First-principles data

Task: estimate the HSE06 on r2SCAN geometries result for Na_i at the C-terminated core of the Lomer dislocation in SiC (No. 216) (Burgers vector 1/2⟨110⟩, line along ⟨110⟩, glide plane (001), core structure: 5/7 ring, one defect per 12.3 Å of line) (remark: not checked against measurements; the crystal between the cell's cores is strongly sheared).
Answer: most stable charge state (at the core, Fermi level at mid-gap) 1 e and most stable charge state (in the bulk, Fermi level at mid-gap) 1 e

Task: estimate the HSE06 on r2SCAN geometries result for C on As's site at the B core of the 30° Shockley partial in BAs (F-43m) (Burgers vector 1/6⟨112⟩, line along ⟨110⟩, glide plane (111), core structure: glide set, with its core atoms paired along the line, one defect per 13.5 Å of line) (remark: not checked against measurements).
Answer: most stable charge state (at the core, Fermi level at mid-gap) -1 e and most stable charge state (in the bulk, Fermi level at mid-gap) -1 e

Q: What does HSE06 on r2SCAN geometries give for S-core 30° Shockley partial with S on the Zn site, in ZnS (No. 216) (Burgers vector 1/6⟨112⟩, line along ⟨110⟩, glide plane (111), core structure: glide set, unreconstructed, one defect per 15.2 Å of line) (remark: not checked against measurements)?
A: The most stable charge state (at the core, Fermi level at mid-gap) is 0.00 e, the most stable charge state (in the bulk, Fermi level at mid-gap) is 0.00 e, the transition level above the bulk valence band (+2/0, at the core) is 1.64 eV, the transition level above the bulk valence band (0/-2, at the core) is 2.67 eV, the transition level above the bulk valence band (+2/+1, in the bulk) is 0.19 eV and the transition level above the bulk valence band (+1/0, in the bulk) is 0.70 eV.

Task: estimate the r²SCAN result for an added Ir atom in a-Zr2Al2O7 (ε_F = E_g/2, referenced to the VBM) (remark: not checked against measurements; a learned potential made the glass).
Answer: most stable charge state 1 e